1. Na2BeGeP2 in P3m1: DFT (PBEsol) CBM effective mass 0.38 m_e
2. MnFe$_{3}$B$_{4}$ in No. 25: DFT (PBEsol) lattice parameter along the a axis 2.867 Å, b-axis lattice constant 2.940 Å, c-axis length 7.438 Å, density 7.039 g/cc, mean nearest-neighbor separation 1.963 Å